Calculated properties

Sr2SnAs2 in Immm by BLYP => density of states within about 0.2 eV of the Fermi level 0.346 states/eV per atom